First-principles data

compound	space group	functional	formation energy from the elements [eV atom⁻¹]
trigonal Cu$_2$ScAlO$_4$	No. 164	SevenNet-0 (machine-learned potential)	-2.19